Calculated properties

Crystal  Symmetry  Method  Result
PtPS  P213  DFT-r2SCAN  E_f -0.5 eV/atom
HfPb2O6  P42/mnm  DFT-r2SCAN  in-plane electron effective mass m*_ab 0.25 m_e; electron effective mass along c 0.24 m_e
ordered W0.2Mo0.8  I4/m  DFT-r2SCAN  D(E_F) 0.52 per eV per atom
CrPd2Se6  C2/m  r2SCAN+rVV10  V_zz at the Cr nucleus 1.96 ×10²¹ V/m²; EFG asymmetry parameter η at the Cr site 0.14; absolute value of eQV_zz/h at the chromium nucleus 7.10 MHz; highest nuclear quadrupole resonance frequency of chromium 3.56 MHz